DFT results

HSE06 (partly with r²SCAN force constants) + T-matrix and Boltzmann transport run on alpha-Al2O3 (R-3c), interstitial Li, charge +1, no free-carrier scattering, 1e20 defects/cm³, averaged over directions (remark: the same calculation in r2SCAN missed its lab check on dopants that give free carriers; the defect's scattering is probably a little low) finished: kL (T = 300 K, boundary scattering length 20 nm) = 11.8 W/mK, kL (T = 300 K, boundary scattering length 100 nm) = 19.6 W/mK, kL (T = 300 K, boundary scattering length 1000 nm) = 29.1 W/mK
PBEsol ΔSCF on HSE06 geometries run on polar-oriented GaN with SiO2 overlayers, N atom (bonded to 1 Si at 1.84 Å and 3 Ga at 1.97 to 2.06 Å; 2.4 Å from the defect's centre; 0.3 Å into the GaN from the interface at the N face (000-1) of GaN) at interstitial H (charge -1; 2.0 Å into the GaN from the interface at the N face (000-1) of GaN) in a stack (remark: atoms' shifts narrowly missed their lab check; one small model of the interface) finished: N 1s BE shift vs. the same atom without the defect = -0.97 eV, initial-state part of the defect-induced N 1s BE shift (same atom, with vs. without the defect) = -0.96 eV, contribution of final-state screening to the nitrogen 1s XPS shift compared with the same atom without the defect = -0.01 eV
r²SCAN run on F solute atom at the [001] symmetric tilt Σ5 (310) grain boundary in face-centred cubic Ir, one solute atom per 0.94 nm² (remark: not checked against measurements; a lower, rearranged form isn't counted) finished: FS segregation energy with the solute staying at the site exposed by cleavage, substitutional site in bulk Ir as zero (negative = bound) = -4.09 eV
scalar-relativistic Hartree-Fock run on an isolated pair of neutral Ti and Te atoms, lowest electronic state found, relative to the separate atoms (remark: not checked against measurements) finished: interatomic potential at 1.2 Å = 82.92 eV, interatomic potential at 1.3 Å = 56.46 eV, interatomic potential at 1.4 Å = 38.97 eV, interatomic potential at 1.5 Å = 26.98 eV, interatomic potential at 1.6 Å = 18.35 eV, interatomic potential at 1.8 Å = 7.702 eV
scalar-relativistic PBE0 run on an isolated pair of neutral Ca and V atoms, lowest electronic state found, relative to the separate atoms (remark: not checked against measurements) finished: interatomic potential at 1.8 Å = 2.358 eV, interatomic potential at 2 Å = 0.936 eV, interatomic potential at 2.2 Å = 0.240 eV, interatomic potential at 2.4 Å = -0.080 eV
optB88-vdW//rev-vdW-DF2 run on AlH3(N(CH3)3) adsorbed on Al-terminated θ-CuAl2(001) (remark: the same calculation in rev-vdW-DF2 missed its lab check on binding energies) finished: adsorption Gibbs free energy ΔG_ads(T, p) at T = 200 °C and p = 10 Pa, harmonic approximation = -0.35 eV, adsorption Gibbs free energy ΔG_ads(T, p) at T = 300 °C and p = 10 Pa, harmonic approximation = -0.08 eV, adsorption Gibbs free energy ΔG_ads(T, p) at T = 400 °C and p = 10 Pa, harmonic approximation = 0.20 eV
PBEsol run on wurtzite AlN with Sc on 8.33% of the cation sites, (0001) film at 0% biaxial strain, one quasi-random Al44Sc4N48 cell, uniform polarization reversal through the layered hexagonal structure (remark: the same calculation in r2SCAN+rVV10 missed its lab check; real films switch at far lower fields) finished: intrinsic coercive field from max. dE/dP along the path, forward switching = 31.8 MV/cm, Ec,int from the path's maximum slope, backward direction = 31.8 MV/cm
CCSD(T)//ωB97X-D3(BJ) run on gas-phase dissociative ionization e⁻ + iPrOH → iPr + OH⁺ + 2 e⁻, parent molecule: isopropanol finished: thermochemical threshold Eth(0 K) = 16.95 eV
transition-state theory on r²SCAN+rVV10 run on non-crystalline SiOCN with 11 atom % H (represented by Si40O40N18C10H14), reaction Si-N + HCl → Si-Cl + H-N of one molecule with one Si-N bond, at one 1.72 Å bond picked as typical, with the attacked Si bonded to 2 O and 2 N, and the leaving N to 3 Si at angles of 122° and 127° to the bond (remark: not checked against measurements; the glass is a bond-switching model; the attacked bond doesn't fully break; no tunnelling or back reaction) finished: log10 of the frequency factor in s⁻¹ at 25 °C, zero-point term included = 13.6, log10 of the reaction rate constant k in s⁻¹ at 400 °C, starting from the molecular precursor state beside the bond = 6.4, log₁₀ k_eff (effective rate per bond in s⁻¹, equilibrium with 1 bar gas, 400 °C) = -5.5, log10 of the frequency factor in s⁻¹ at 400 °C, zero-point term included = 13.2, log10 of the reaction rate constant k in s⁻¹ at 900 °C, starting from the molecular precursor state beside the bond = 9.1, log₁₀ k_eff (effective rate per bond in s⁻¹, equilibrium with 1 bar gas, 900 °C) = -0.8
r²SCAN+rVV10 run on GaN(0001), with three F for every four top Ga atoms, reaction Ga(CH3)* + F* + Al(CH3)3(g) → Ga(CH3)2* + AlF(CH3)2(g) at a top Ga atom (originally bonded to 3 N and 3 F), 1.40 nm² cell (remark: not checked against measurements; a state may be metastable; the polar slab has an unscreened field) finished: ΔE_uptake of the ligand = 1.34 eV
LDA run on Hf0.5Zr0.5O2 in the tetragonal P42/nmc structure with Ca replacing 6.25% of the cations, charge-balanced by vacancies on 3.12% of the O sites, clamped to the polar phase's (111) plane at +2% biaxial strain, in its own lowest orientation, one quasi-random Hf15Zr15Ca2O62 cell (remark: not checked against measurements; the tetragonal cell is distorted, and is tetragonal only on average) finished: short lattice constant of the pseudocubic cell = 5.069 Å, length of the middle pseudocubic axis = 5.075 Å, largest pseudocubic lattice parameter = 5.152 Å
ωB97M-V/SMD//B3LYP-D4 run on the third transition state in the aqueous cleavage of the Si-Ge bond of SiH(GeH3)(OH)-GeH3 (a cluster model of SiGe) by F⁻, 3 further explicit waters, etchant at 1 mol/L, associative path; at this point: H transfer finished: IAO charge on the central Si atom = 1.29 e, leaving-germanium IAO charge = -0.14 e
r²SCAN+rVV10//rev-vdW-DF2 run on reaction SiHN(CH3)2* → SiN(CH3)2* + H* on Si-terminated ZrSi2(021) (axes c < a < b) (remark: not checked against measurements) finished: energy of reaction with all species adsorbed separately = -0.71 eV
a mean-field microkinetic model on rev-vdW-DF2 (worse than guessing on published processes) run on thermal ALD of IrAl on Al/Ir-terminated IrAl(110) using sequential pulses of Ir(acac)(CO)2, AlI3 and H2, doses: 10 Pa for 2 s then 100 Pa for 10 s then 100 Pa for 10 s, with 5 s purges, acac: acetylacetonate (remark: this model missed its lab check; growth from the precursor alone may be false; the model has no sink for the precursor's carbon, so any that stays limits growth; by-products leave only because the model's crowding weakens their binding; self-limited growth, with solid Al2O3 favoured; not yet steady) finished: net growth per cycle (GPC) of Al at 200 °C = 0.30 atoms/nm², net growth per cycle (GPC) of Ir at 200 °C = 0.30 atoms/nm²
rev-vdW-DF2//r²SCAN+rVV10 run on α-cristobalite SiO2(101) surface with 4.9 single silanols/nm², etch step (*CH2)(*O)2SiF + HF(g) → (*CH2)(*O)SiF2 + *OH (HF breaking the Si-O back bond; CH2 in place of one of the site's O neighbours), 1.63 nm² cell (remark: r2SCAN+rVV10 missed its lab check on barriers) finished: Ea (from the adsorbed state) = 1.58 eV, barrier height relative to the separated reactants = 0.91 eV, reverse barrier = 0.72 eV
LAK on r²SCAN geometries run on a-In–Ga–Zn–O with cation ratio In:Ga:Zn = 2:2:1, O atom (bonded to 2 Ga and 1 Zn at 1.83 to 1.94 Å), defect-free, quenched sample 6 (remark: such values missed their lab check; a learned potential made the glass) finished: oxygen-17 quadrupolar coupling C_Q = 5.24 MHz
PBEsol (partly with r²SCAN force constants) + T-matrix and Boltzmann transport run on zinc-blende AlAs (F-43m), La on Al's site, neutral, 1e20 defects/cm³ (remark: the same calculation in r2SCAN missed its lab check; from a small supercell, whose images affect the defect strongly) finished: κL (300 K, defect mass perturbation only) = 31.8 W/mK, LTC at 300 K with the defect modelled solely by changes in interatomic force constants = 22.0 W/mK
ωB97X-D3(BJ) run on gas-phase reaction Si(CH3)3(NHSi(CH3)3) + Si(O)(OSiH3)2 → Si(CH3)3(NHSi(OSiH3)2(OSi(CH3)3)), second reactant: a molecular model of a silanone, which is an Si=O; surface modeled: silica finished: r(Si···N) in the product (cleaved bond) = 4.30 Å, Mayer bond index for the cleaved Si-N bond in the product = 0.00, d(Si–O) of the new bond in the product = 1.66 Å, product Mayer bond order for the newly created Si–O bond = 1.04, d(Si–N) of the new bond in the product = 1.70 Å, product Mayer bond order for the newly created Si–N bond = 1.21
r²SCAN run on interstitial hydrogen in an amorphous HfO2 stack between TiN(001) electrodes, enriched by 5.2 O per nm², 3.2 Å inside the electrode from interface 1, 8.6×10¹³ per cm² (remark: one site in one model; not checked against measurements) finished: formation energy at the metal gate Fermi level, chemical potential from H2 molecules = 2.32 eV
r²SCAN run on monoclinic hafnium oxide (P21/c), Nb_Hf–v_O, on the O site with 4 Hf neighbours at a mean 2.20 Å, net spin 2 μB at charge -1 and 1 μB at charge -2 (remark: such values missed their lab check) finished: energy released on relaxing charge state -1 from the equilibrium geometry of charge state -2 to its own = 0.76 eV, electron–phonon coupling strength (Huang–Rhys factor) in charge state -1, from the geometry of charge state -2 = 21, effective mode energy in charge state -1, one-dimensional -1/-2 configuration coordinate = 27 meV, effective mode energy in charge state -2, one-dimensional -1/-2 configuration coordinate = 26 meV
HSE06 run on Ca2Rh5B4 (Fmmm), r2SCAN structure, axes a < b < c finished: ballistic conductance per unit area across the (001) plane = 0.409 ×10¹⁵ S/m², ballistic conductance per unit area across the (100) plane = 0.373 ×10¹⁵ S/m², ballistic conductance per unit area across the (010) plane = 0.341 ×10¹⁵ S/m², ballistic conductance per unit area across the (110) plane = 0.372 ×10¹⁵ S/m², ballistic conductance per unit area across the (101) plane = 0.390 ×10¹⁵ S/m², ballistic conductance per unit area across the (011) plane = 0.399 ×10¹⁵ S/m²
r²SCAN with HSE06 band edges run on baddeleyite (zirconia), point defect Mg_i, in the growth that favours it most, with chemical potentials relative to the elements of -0.53 eV for Mg (remark: a lower state may be missing; not checked against measurements) finished: defect formation energy ΔHD,q (q = +2, EF = EV) = -5.62 eV, defect formation energy ΔHD,q (q = 0, EF = EV) = 3.94 eV, formation energy (EF = Eg/2) = -0.41 eV
optB88-vdW//r²SCAN+rVV10 run on clean Ru(0001) surface, HfCl4 adsorbed on a full inhibitor layer of butylphosphonic acid (bound by BuPO3H2 → PC4H10O3* + ½ H2; 5.7 per nm²), less one molecule per cell,, 1.57 nm² cell (remark: not checked against measurements; the reference layer relaxed to a lower form) finished: molecular adsorption energy, E(surface + molecule) − E(surface) − E(molecule) = -0.48 eV
HSE06 (relaxed in HSE06) run on H at an interstitial site in amorphous In-Ga-Zn oxide (In:Ga:Zn = 3:1:2 at. ratio), 168-atom sample no. 4, Fermi level at the conduction band minimum, against ½H2 (remark: a learned potential made the glass; not checked against measurements) finished: formation energy E^f[X^q] of the lowest-energy site, q = +1 = -1.34 eV, lowest formation energy over sites at charge -1, considering only hydride configurations at -1 = 0.85 eV
HSE06 run on CaF2 (calcium fluoride) (Fm-3m), point defect Cl_i, with the pure elements as reservoirs (remark: a lower state may be missing; not checked against measurements) finished: formation energy (EF = Eg/2) = 2.13 eV, defect charge state q (EF at midgap) = -1 e, defect formation energy ΔHD,q (q = +1, EF = EV) = 0.92 eV, defect formation energy ΔHD,q (q = -1, EF = EV) = 6.86 eV
LAK on r²SCAN geometries run on low-density a-InGaZnO4 model with ρ = 5.53 g·cm⁻³, O atom (bonded to 1 In and 3 Zn; 3.40 Å from the defect) at an O vacancy (charge 0; the missing O was bonded to 2 In and 1 Zn; nearest metals In at 1.6 Å, In at 1.9 Å, Zn at 3.4 Å, Zn at 3.4 Å and Zn at 3.5 Å) (remark: such values missed their lab check; a learned potential made the glass) finished: oxygen-17 quadrupolar coupling C_Q = 2.74 MHz
PBEsol run on Hf-doped wurtzite Al0.75Sc0.25N with Hf on 6.25% of cation sites and charge-compensating vacancies on 2.08% of cation sites, stress-free, one quasi-random Al32Sc12Hf3N48 cell, single domain (remark: the same calculation in r2SCAN+rVV10 missed its lab check) finished: d33 = 28.0 pm/V, d31 = -9.7 pm/V, d15 = -2.2 pm/V, thin-film piezoelectric coefficient d33,f along c, substrate-clamped = 15.23 pm/V
DD-PBE0 on HSE06 geometries run on HfSiO4 (I41/amd), vacancy of Hf, charge +1, spin 1/2, about C1 symmetry, nucleus: Si with 4 O at 1.60 to 1.70 Å, 1.7 Å from the atom with the most spin (remark: the state is in doubt; the isotropic part lacks core polarization) finished: ²⁹Si isotropic hf coupling (Axx + Ayy + Azz)/3 = 31.8 MHz, anisotropic part b of the silicon-29 hyperfine interaction (where A∥ = a + 2b) = -0.98 MHz
optB88-vdW//rev-vdW-DF2 run on CoF2* → CoF* + F* on Co/Si-terminated CoSi(100) (remark: the same calculation in rev-vdW-DF2 missed its lab check; no saddle, as the path falls straight to the products) finished: proposed-path barrier height above the adsorbed initial state = 0.00 eV
r²SCAN run on O at an interstitial site in amorphous In-Ga-Zn oxide (In:Ga:Zn = 4:2:3 at. ratio), at a site where it rests at charge 0 as a peroxide ion, with O bonded to Zn at 1.91 Å, Zn at 2.05 Å, and O bonded to In at 2.13 Å, In at 2.28 Å, In at 2.52 Å (remark: a learned potential made the glass; not checked against measurements, and a related check on crystals missed; a single hole may be bound too weakly; one site in one model) finished: (0/-) level's depth below the conduction band minimum = -0.22 eV, (-/2-) level's depth below the conduction band minimum = 0.78 eV, acceptor ionization energy (0/-) = 1.25 eV, (-/2-) level relative to the valence band maximum = 0.25 eV
ωB97M-V//r²SCAN+rVV10 run on GaMe3 adsorbed on Si0.5Ge0.5(100), with OH on each dimer's Si and H on its Ge, on alternate sides of the row, coverage 0.82 per nm², intact (remark: not checked against measurements; one random arrangement of the alloy) finished: energy of adsorption, negative when adsorption is favorable = -1.04 eV
CCSD(T)//ωB97X-D3(BJ) run on NCC⁻ formation from gaseous C2N2 by electron-induced ion-pair dissociation with loss of N⁺, parent molecule: cyanogen (remark: not checked against measurements) finished: thermochemical threshold Eth(0 K) = 20.32 eV